Pb2BrCl3 [P21/m] by r2SCAN+rVV10 → D_calc 6.27 g cm⁻³, formation energy with respect to competing phases 2 meV atom⁻¹, cohesive energy E_c 3.31 eV atom⁻¹
Li₃BN₂ (lithium boronitride) [C2/m] by LDA, of the electrons alone → refractive index 1.995, optical anisotropy Δn 0.343